a Si dangling bond (backed by three C) with added NH2 near the interface of Al2O3 on 4H-SiC(0001), 0.9 Å into the 4H-SiC from interface 1, the Si face, (0001), of 4H-SiC against Al2O3 by HISS (remark: one site in one model; the site was built around H, so may be tight; a lower structure may be missing; the passivant also bonds to other atoms; its depth differs with its charge; not checked against measurements) -> E_bind (>0 = bound) relative to free NH2•, charge 0 before and after 3.88 eV, binding energy (positive if bound) relative to a free NH2 radical (Fermi level at the VBM of 4H-SiC) 1.91 eV, binding energy (positive if bound) relative to a free NH2 radical (Fermi level at mid-gap of 4H-SiC) 3.75 eV, binding energy (positive if bound) relative to a free NH2 radical (Fermi level at the CBM of 4H-SiC) 3.21 eV